Calculated properties

Q: What does PBEsol give for Ge7Si3 [R3m, #160]?
A: The formation energy is 0.01 eV/atom.

Task: estimate the PET-OMat-S (machine-learned potential) result for TlAl3P4 [P3m1, #156] (remark: without LO-TO splitting).
Answer: highest Γ-point phonon frequency 443 cm-1

Q: What does PBEsol give for Zn6GeO8 [Fm-3m, #225] (remark: doubtful)?
A: The average ε_∞ is 4.764 and the static refractive index n(0) averaged over directions is 2.183.

Task: estimate the r2SCAN result for Ga3AsSb2 [P3m1] (at 2 GPa).
Answer: a-axis lattice constant 4.188 Å, c lattice constant 10.26 Å, ρ_calc 5.623 g/cc, nearest-neighbor distance averaged over all atoms 2.527 Å, minimum first-shell distance around As 2.435 Å and longest center-to-vertex distance in the As coordination polyhedron 2.525 Å

Q: What does PET-OMat-S+D3(BJ) (machine-learned potential) give for Li2TeIBr5 [Cm, #8] (+1% [100] uniaxial strain)?
A: The atomic volume is 28.6 Å³/atom.

Q: What does r2SCAN give for Sc2NiAs [Amm2, #38]?
A: The lowest optical phonon frequency at Γ (imaginary shown as negative) is 131.8 cm-1.

Task: estimate the r2SCAN result for D0a TiCu3 (-1.5% axial strain along [100] at fixed cross-section).
Answer: mean density of states in a window of roughly ±0.2 eV centred on E_F 0.608 states/eV per atom, E_strain 2.622 meV/atom and uniaxial stress (+ tensile, − compressive) -4.625 GPa

Q: What does SCAN+rVV10 give for Cu2ZnGeTe4 [I-4, #82]?
A: The atomic volume is 26.5 Å³/atom.

Task: estimate the HSE06 result for Pb2CdS3 [Immm, #71] ((001) in-plane biaxial strain of +1.5%).
Answer: lowest optical phonon frequency at Γ (imaginary shown as negative) -72.81 cm-1

Q: What does PBEsol give for NbPd2Al [P4/mmm, #123]?
A: The mean density of states in a window of roughly ±0.4 eV centred on E_F is 0.598 states/eV per atom.

Q: What does MACE-MPA-0 (machine-learned potential) give for Zn2SeTe [P3m1, #156]?
A: The formation energy is -0.58 eV/atom.

Q: What does GFN1-xTB (tight binding) give for Ti2V3C4 [C2/m, #12] (external pressure of 8 GPa)?
A: The atomic volume is 9.4 Å³/atom.

Task: estimate the HSE06 result for Y2ZnIn [Fm-3m, #225] ((110) in-plane biaxial strain of +1%).
Answer: atomic volume 25.3 Å³/atom

Q: What does r2SCAN give for Ag8CuNi [Cmmm, #65]?
A: The longest center-to-vertex distance in the Cu coordination polyhedron is 2.856 Å.

Q: What does PBEsol give for HfZrC2 [P4/mmm, #123]?
A: The bulk modulus K is 246 GPa.

Q: What does r2SCAN0+SOC give for ZnSc2ZrN4 [I-4]?
A: The calculated band-gap energy is 4.73 eV.

Q: What does PBEsol give for K2PbSSe [P21/m, #11]?
A: The formation energy is -0.88 eV/atom.

Task: estimate the WC result for Ta2Ru [P-3m1, #164].
Answer: mean density of states in a window of roughly ±0.2 eV centred on E_F 0.418 states/eV per atom

Task: estimate the r2SCAN+rVV10 result for plumbous oxide (PbO) [Pnma, #62] (external pressure of 3 GPa).
Answer: a-axis lattice constant 11.63 Å, cell parameter along the b axis 3.443 Å, c lattice constant 3.454 Å, ρ_calc 10.72 g/cc, nearest-neighbor distance averaged over all atoms 2.215 Å and minimum first-shell distance around O 2.215 Å
Experiment gives PbO (phase not stated) at ambient pressure a density of 9.53 g/cm³.

Task: estimate the r2SCAN result for Pb3ZnSTe3 [Amm2, #38] (remark: doubtful).
Answer: directionally averaged hole effective mass (harmonic mean) 0.626 m_e

Q: What does HSE06 give for CdHgSTe [Cm, #8]?
A: The atomic volume is 30.2 Å³/atom.

Task: estimate the r2SCAN+D4 result for InBSb2 [P-4m2] (-2% uniaxial strain along [100]).
Answer: calculated band-gap energy 0.00 eV

Q: What does PBEsol give for ilmenite-type zinc metatitanate ((0001) biaxial strain, ε_∥ = +2.4%, ε_⊥ = 0)?
A: The E_strain is 17.69 meV/atom and the ⟨σ_∥⟩ (tension positive) is 10.98 GPa.

Q: What does HSE06 give for Al3GaP2Sb2 [C2]?
A: The atomic volume is 24.4 Å³/atom.